Calculated properties

solution-phase reaction HF + SiH(OH)(GeH3)2 → SiHF(OH)(GeH3) + GeH4 (solvent: water), undissociated molecules at 1 mol/L in pure water, no explicit solvent
functional: PBE0-D3(BJ)/SMD//B3LYP-D4
remark: checked against only a few measurements; the continuum hydrates HF too weakly
Gibbs free energy of reaction at 25 °C: -110.2 kJ/mol

polar orthorhombic (Pca21) HfO2 with Gd on 6.25% of the cation sites and Nb on 6.25% of the cation sites, stress-free, one quasi-random Hf28Gd2Nb2O64 cell, uniform polarization reversal through the tetragonal structure
functional: HSE06 on r2SCAN+rVV10 geometries
remark: 4f levels left out
theoretical VBM–CBM gap (at the transition state): 4.79 eV

gas-phase DEA reaction PCl4 + e⁻ → PCl3 + Cl⁻
functional: PBE0-D3(BJ)//ωB97X-D3(BJ)
remark: not checked against measurements
thermochemical threshold at 0 K: -2.39 eV

amorphous In-Zn oxide (In:Zn = 1:1), O atom (bonded to 3 In; 2.67 Å from the defect) at interstitial H (charge +1; as a hydroxyl; nearest metals Zn at 2.4 Å, Zn at 2.6 Å, In at 2.6 Å, In at 2.8 Å and In at 3.0 Å)
functional: r²SCAN
remark: not checked against measurements; a learned potential made the glass; without the cell's charged background, about 0.2 eV higher per unit of positive charge; with the core hole its sign may differ
O 1s BE shift (initial state only) vs. mean O BE of the defect-free film: -0.34 eV
O 1s binding energy shift in the initial-state approximation, relative to the same atom without the defect: 0.10 eV

w-ZnO with 4.17% Ti and 4.17% compensating vacancies on the cation sublattice, stress-free, one quasi-random Zn44Ti2O48 cell, single domain
functional: r2SCAN+rVV10
remark: not checked against measurements
e33: 1.41 C/m2
e31: -0.64 C/m2
e15: -0.47 C/m2
thin-film piezoelectric stress constant e31,f (clamped): -1.40 C/m2

tetragonal TiAl3 in I4/mmm, 0.2 at.% excess Al, D022 structure
functional: r2SCAN + transition-state theory with r2SCAN vibrations
remark: this method missed its lab check on diffusion in compounds
activation energy for net-transport (non-tracer) diffusion of Ti in the basal plane at 300 °C: 3.36 eV
base-10 logarithm of the in-plane (basal) diffusion coefficient of Ti for net transport rather than tracer motion, in cm²/s, at 100 °C: -47.5
base-10 logarithm of the in-plane (basal) diffusion coefficient of Ti for net transport rather than tracer motion, in cm²/s, at 300 °C: -31.7
base-10 logarithm of the in-plane (basal) diffusion coefficient of Ti for net transport rather than tracer motion, in cm²/s, at 400 °C: -27.3
basal-plane Arrhenius prefactor of the net-transport diffusivity of Ti, not tracer: 0.007 cm²/s
activation volume for net-transport (non-tracer) diffusion of Ti in the basal plane: 0.87 atomic volumes

α-quartz SiO2 in P3221, C(O)–B(Si) center, charge 0, spin 1/2, about C1 symmetry, nucleus: O with 1 B at 1.36 Å and 1 Si at 1.62 Å, 2.55 Å from the atom with the most spin
functional: r2SCAN on HSE06 geometries
remark: in a test radical the isotropic part was over 25% off the all-electron value
isotropic part of the ¹⁷O hyperfine tensor: -8.79 MHz
¹⁷O dipolar hyperfine coupling T (A∥ = a_iso + 2T): -3.79 MHz

amorphous MgSiO3, reaction Si-O + NH3 → Si-NH2 + H-O of one molecule with one Si-O bond, mean over 3 typical bonds
functional: PBE0-D3(BJ) on r2SCAN+rVV10 geometries
remark: barely checked against measurements; a learned potential made the glass; probably about 0.2 eV too low, to judge by coupled cluster on molecules; the search is unsure in glasses with a metal; at some sites the attacked bond doesn't fully break
E(TS) − E(free molecule) − E(empty glass): 2.50 eV

non-crystalline HfO2 with 6.7 surface OH groups per square nanometer, reaction O-[C3H9Si]* + HfCp2Me2 → O-Hf(C5H5)2Me* + [C3H9Si]Me (HfCp2Me2 = bis(cyclopentadienyl)dimethylhafnium) at a full inhibitor layer of (dimethylamino)trimethylsilane (bound by SiMe3(NMe2) + H* → SiC3H9* + C2H7N; 2.5 per nm²), 1.19 nm² cell, gas at 10 Pa
functional: transition-state theory on rev-vdW-DF2//r2SCAN+rVV10
remark: not checked against measurements; from a constrained structure, not a true saddle; one patch of a glass that a learned potential made; with estimated vibrations
log10 of the rate constant from the adsorbed state in s⁻¹ at 250 °C: -24.9

amorphous SiOCN with 11% H (modelled as Si40O40N18C10H14), reaction Si-N + H2O → Si-OH + H-N of one molecule with one Si-N bond, at one 1.68 Å bond picked for a low transition state, with the attacked Si bonded to 3 O and 1 N, and the leaving N to 1 H and 2 Si at angles of 118° and 125° to the bond
functional: r2SCAN+rVV10
remark: the glass is a bond-switching model
ZPE(pre-reaction complex) − ZPE(free molecule) − ZPE(empty glass): 0.12 eV

ZnInGaO4 in R3m, N on O's site, ordered model, (3 Ga + 1 Zn)-coordinated O site, neutral, 1 unpaired electron, 1e20 defects/cm³, 300 K, relaxation-time approximation
functional: PBEsol (partly with r2SCAN force constants) + T-matrix and Boltzmann transport
remark: the same calculation in r2SCAN missed its lab check; leaves out scattering by the defect's spin or reorientation; the real, disordered material conducts heat much less well
frequency at which the cumulative κL reaches 50% of its total: 1.6 THz
phonon mean-free-path threshold below which 50% of heat conduction occurs: 190 nm

gas-phase dissociative electron attachment e⁻ + In(allyl)3 → In(allyl)2⁻ + allyl
functional: PBE0-D3(BJ)//ωB97X-D3(BJ)
remark: not checked against measurements
thermochemical threshold at 0 K: -0.05 eV